Calculated properties

interstitial N near the interface of SiO2 on Si3N4, 1.2 Å into the amorphous SiO2 from interface 1, bonded to 1 N at charge +3, bonded to 3 Si at charge -3 by HSE (remark: one site in one model; a metastable level; includes a wider rearrangement of the stack; the defect moves or rebonds away from this site; its depth differs with its charge; this method missed its lab check; includes rebonding) -> vertical level above valence band of amorphous Si3N4 (charge -2 to -1) -0.06 eV, relaxation energy after the vertical transition (charge -2 to -1) 3.75 eV, mass-weighted displacement ΔQ between the charge states (-1/-2) 29.5 amu^½ Å